Computed values

| formula | space group | method | computed band gap [eV] |
|---|---|---|---|
| monoclinic As1 P3 | Pm | HSE06 hybrid DFT | 0.6 |
| tetragonal lithium monosilicide (LiSi) | I4_1/a | r2SCAN meta-GGA | 0.0 |
| trigonal Ni2 Te1 | P-3m1 | HSE06 hybrid DFT | 0.0 |
| Rb2Bi2NpS6 | C2/m | HSE06 hybrid DFT | 2.3 |
| monoclinic Nb1 O4 Rh1 | P2/c | HSE06 hybrid DFT | 2.0 |
| trigonal Ac1 H8 Ir1 Na2 | P-3m1 | HSE06 hybrid DFT | 3.3 |
| orthorhombic Mg3 Mn1 Pt4 | Pmma | r2SCAN meta-GGA | 0.0 |
| tetragonal P1 Pd5 Sb1 | P4/mmm | r2SCAN meta-GGA | 0.0 |
| monoclinic Cl5 Pu1 V1 | P2_1/m | HSE06 hybrid DFT | 2.3 |
| Y3RuGa | Fmmm | r2SCAN meta-GGA | 0.0 |
| trigonal Cl9 Hg1 Mg2 Rb3 | P-3m1 | HSE06 hybrid DFT | 3.5 |
| hexagonal Ag1 O4 S1 Tl1 | P6_3 | HSE06 hybrid DFT | 4.8 |
| Ti6Ru5Rh | Immm | r2SCAN meta-GGA | 0.0 |
| monoclinic Ba3 Bi6 Mg1 Se13 | P2_1/m | r²SCAN+rVV10 | 0.7 |
| tetragonal Ca1 Hf1 Mg14 | P4/mmm | r2SCAN meta-GGA | 0.0 |
| tetragonal Al2 Ga1 Yb1 Zn1 | I4mm | r2SCAN meta-GGA | 0.0 |